DFT results

Q: What does r2SCAN+rVV10 give for an F atom (in F3S; bonded to S; F-S 1.63 Å; one of 2 alike) of reacted SF4 (split into F3S (on Ru) and F (on Ru)) on adsorbate-free Ru(0001) (surface coverage 0.99 nm⁻²) (remark: other products may be lower)?
A: The vertical distance above the highest heavy atom of the adsorbate-free surface is 2.9 angstrom.

Task: estimate the r2SCAN meta-GGA result for an O atom (bonded to 1 Ga and 2 Zn; 1.85 Å from the defect) at interstitial H (charge +1; as a hydroxyl; nearest metals Ga at 2.3 Å, Ga at 2.4 Å, Zn at 2.6 Å, Zn at 2.6 Å and Ga at 2.9 Å) in amorphous InGaZnO4 (a-InGaZnO4) (remark: such values missed their lab check; a learned potential made the glass).
Answer: ¹⁷O C_Q -4.75 MHz and asymmetry parameter of the nuclear quadrupole interaction 0.38

Task: estimate the HSE06 hybrid DFT result for a complex of a carbon substitutional on oxygen and a phosphorus substitutional on silicon in alpha-quartz silicon(IV) oxide (charge 0, spin 1/2, about C1 symmetry, nucleus: Si with 3 O at 1.62 to 1.63 Å and 1 C at 1.77 Å, 1.77 Å from the atom with the most spin) (remark: the isotropic part lacks core polarization).
Answer: ²⁹Si principal hyperfine coupling constant (smallest in magnitude) 42.3 MHz, ²⁹Si A-tensor principal component of second-largest magnitude 47.9 MHz and largest-magnitude principal value of the ²⁹Si hyperfine tensor 49.4 MHz

Task: estimate the HSE06 hybrid DFT result for a beryllium substitutional on indium in cubic indium monophosphide (F-43m) (q = -1).
Answer: separation between the beryllium atom and each of its 4 nearest phosphorus atoms 2.27 angstrom and Be–P bond-stretching force constant (4 nearest P neighbours) 2.7 eV/Å²

Task: estimate the HSE06 hybrid DFT result for the germanium–vacancy pair in diamond cubic elemental silicon (charge -1, spin 3/2, about C3v symmetry, nucleus: Si with 4 Si at 2.36 to 2.37 Å, 2.37 Å from the atom with the most spin, mean of 3 alike) (remark: the ground state is unsure).
Answer: ∫(ρ↑ − ρ↓) dV over the atom's Voronoi cell 0.045 electrons, s-projected spin magnetization within the atom's PAW sphere 0.002 electrons, site-projected net spin of p character (PAW sphere) 0.010 electrons and d-orbital spin population in the atom's PAW sphere 0.004 electrons

Q: What does transition-state theory on optB88-vdW//r2SCAN+rVV10 give for the reaction [C5H7O2]* + Ru(EtCp)2 → EtCp* + [C5H7O2]Ru(EtCp) (Ru(EtCp)2 = bis(ethylcyclopentadienyl)ruthenium) at a full inhibitor layer of acetylacetone (enol) (bound by Hacac + NH2* → C5H7O2* + NH3; 3.4 per nm²) on amorphous Si3N4 with 4.3 NH2 and 4.3 NH per nm² (1.16 nm² cell, gas at 10 Pa) (remark: not checked against measurements; from a constrained structure, not a true saddle; its edge-sharing tetrahedra may be unusually reactive; one patch of a glass that a learned potential made; the final products' energy is unknown; the slab has a lower form; with estimated vibrations)?
A: The common logarithm of the net per-site reaction rate in s⁻¹ at 150 °C, competition from other reactions ignored is -80.1, the common logarithm of the net per-site reaction rate in s⁻¹ at 250 °C, competition from other reactions ignored is -65.0 and the common logarithm of the net per-site reaction rate in s⁻¹ at 350 °C, competition from other reactions ignored is -54.8.

Task: estimate the harmonic transition-state theory on r2SCAN+rVV10//rev-vdW-DF2 result for the reaction CHOH* → CH* + OH* on Ir(211) (remark: the same calculation in rev-vdW-DF2 missed its lab check on barriers).
Answer: 200 °C forward rate constant, log10(k/s⁻¹) 4.2, 300 °C forward rate constant, log10(k/s⁻¹) 5.6, 400 °C forward rate constant, log10(k/s⁻¹) 6.6 and lg(k_rev/s⁻¹) at 300 °C, site-normalised, unit coverages -1.8

Task: estimate the r2SCAN+rVV10 result for a surface F atom (bonded to 3 Hf; 1.4 Å below the surface's top heavy atom; one of 3 alike) of monoclinic HfO2(-111) fluorinated to 18.3 F atoms/nm² (remark: the surface is metastable, as it has a lower form).
Answer: minimum bond distance r_min(F–Hf) 2.05 angstrom and F-Hf bond length (max) 2.42 angstrom

Task: estimate the RPBE//rev-vdW-DF2 result for the splitting of surface-bound SiHOC(CH3)(CHC(CH3)(O)) into surface-bound acac and SiH fragments on the RuSi(110) slab (structure type CsCl) terminated by Ru and Si (acac: acetylacetonate) (remark: close to its periodic image, so may depend on the cell's size).
Answer: ETS − EIS, with the adsorbed reactant as initial state 1.04 eV

Q: What does LAK + Landauer transport give for Ru at the Σ = 9 (114)[1-10] symmetric tilt grain boundary in bcc Mo (substituted for Mo, areal solute concentration 2.37 atoms/nm²) (remark: the same calculation in r2SCAN missed its lab check on pure metals' clean boundaries; may not be converged)?
A: The RA_doped − RA_clean is 0.006 fΩ m², the AR is 0.965 fΩ m², the mean electron reflectivity is 53.3 % and the conductance per area from the Landauer formula is 0.5526 ×10¹⁵ S/m².

Task: estimate the LAK ΔSCF on r2SCAN geometries result for a Zn atom (neighbours O at 1.83, 1.92 and 2.06 Å; nearest metal Zn at 2.81 Å) in amorphous Ga-Zn oxide (Ga:Zn = 1:5) (defect-free, quenched sample 1) (remark: not checked against measurements; a learned potential made the glass).
Answer: XPS chemical shift ΔEb of the Zn 2p level relative to its mean in the defect-free film 0.91 eV

Task: estimate the r2SCAN+rVV10 result for a substrate-free film of 12 cation planes cut parallel to (110) from a halite-type ZnO crystal (Fm-3m) (without adsorbed species) (remark: not checked against measurements).
Answer: longitudinal surface stress along the 3.01 Å edge of the surface cell (negative if compressive) -2.44 N/m, surface stress ⊥ 3.01 Å cell edge (+ tensile, − compressive) 6.91 N/m and absolute shear surface stress along the 3.01 Å lattice vector 0.01 N/m

Task: estimate the rev-vdW-DF2//r2SCAN+rVV10 result for a neutral C atom on Si's site in H-covered Si(001)-2×1, strained by −3.0% in its plane (2.22 nm² cell) (remark: r2SCAN+rVV10 missed its lab check).
Answer: segregation energy from layer 9 to the surface layer, negative if favorable -0.67 eV, second-layer (first subsurface layer) segregation energy, referenced to the ninth layer, negative if favourable -0.52 eV, segregation energy from the ninth to the third atomic layer (between the dimer rows), negative if favourable 0.28 eV, segregation energy to the 3rd atomic layer from the 9th, under a dimer row (negative = energetically favored) -0.52 eV, E_seg, 9th → 4th layer, between dimer rows (negative if favorable) 0.21 eV and segregation energy to the 4th atomic layer from the 9th, under a dimer row (negative = energetically favored) -0.39 eV

Q: What does r2SCAN meta-GGA give for a free-standing 0.85 nm thick (110) film of IrAl (Pm-3m) (4 atomic layers)?
A: The N(EF) is 0.376 states/(eV atom).

Q: What does optB88-vdW//r2SCAN+rVV10 give for the reaction [C5H4N]* + HfI4 → I* + [C5H4N]HfI3* at a full inhibitor layer of pyridine (bound by pyridine → C5H4N* + ½ H2; 4.7 per nm²), less one molecule per cell, on clean tungsten (110) surface (1.48 nm² periodic slab model) (remark: not checked against measurements)?
A: The reaction energy with the products still adsorbed, referenced to the separated reactants is -0.95 eV.

Task: estimate the PBEsol on r2SCAN geometries result for an Mo atom occupying an Ti site in amorphous TiB2 (averaged over sites) (remark: not checked against measurements; a learned potential made the glass; sites were chosen for an easy hop of the host's atom).
Answer: ΔE‡ for the hop into a neighboring Ti vacancy 2.43 eV

Task: estimate the HSE06 on r2SCAN geometries result for an O atom (bonded to 1 In, 1 Ga and 2 Zn; 2.50 Å from the defect) at interstitial H (charge +1; as a hydroxyl; nearest metals Ga at 2.5 Å, In at 2.5 Å, In at 2.5 Å, Zn at 2.7 Å and In at 3.3 Å) in non-crystalline In–Ga–Zn oxide with [In]:[Ga]:[Zn] = 4:1:1 (remark: such values missed their lab check; a learned potential made the glass; the sign means little, as η is near 1).
Answer: ¹⁷O C_Q 3.19 MHz